H-Ge(111) surface with each top Ge atom singly terminated, etch step (*Ge)GeCl3 + HF(g) → *GeH + GeCl3F(g) (HF breaking the last Ge-Ge back bond), in-plane cell area of 1.25 nm² by transition-state theory on rev-vdW-DF2//r²SCAN+rVV10 (remark: r2SCAN+rVV10 missed its lab check on barriers) => common logarithm of the rate in s⁻¹ per empty site for crossing the barrier from the gas at 1 Torr and 25 °C -27.8, common logarithm of the rate in s⁻¹ per empty site for crossing the barrier from the gas at 1 Torr and 250 °C -14.8, common logarithm of the rate in s⁻¹ per empty site for crossing the barrier from the gas at 1 Torr and 600 °C -7.7, log10 k (k in s⁻¹, reaction from the adsorbed state, 25 °C) -22.4, log10 k (k in s⁻¹, reaction from the adsorbed state, 250 °C) -7.8
Hf_Si near the HfO2/Si(001) interface, 1.3 Å into the Si from interface 2, the lower (001) face of Si against HfO2, at a site bonded to 4 Si by hybrid DFT (HSE06) (remark: one site in one model; a metastable level; includes a wider rearrangement of the stack) => -1/-2 CTL with respect to the VBM of Si 1.06 eV, separation of the Si conduction-band bottom from the -1/-2 charge-state transition level, E_CBM − ε 0.07 eV, Fermi level above the amorphous HfO2 VBM at which charge states -1 and -2 have equal formation energy 3.91 eV, (-1/-2) charge transition level below the CBM of amorphous HfO2 1.64 eV
hexagonal La2O3, pair made of a Zr atom occupying a La lattice site and a missing O atom, charge +1, on the O site with 6 La at 2.73 Å, atom: Zr with 5 O at 2.05 to 2.23 Å, part of the defect by DFT (r2SCAN) => ground-state Bader charge of Zr 1.88 e
perovskite polymorph of KNbO3, (110) film at +2% biaxial strain, space group Cm, pseudocubic axes a ≤ b, single domain at 0 K and fixed strain by r²SCAN+rVV10 with PBEsol's Born charges and ε∞ (remark: this method missed its lab check; functionals give different space groups; the cell is polar, so this may be a frozen ferroelectric's response; one mode may be slightly unstable) => cross-plane relative permittivity ε_r from the D–E chord between ±1 MV/cm 42.4, out-of-plane induced polarization at 1 MV/cm (stiffer sense) 3.65 μC cm⁻², ESD (1 MV/cm, field normal to film, stiffer sense) 1.84 J/cm³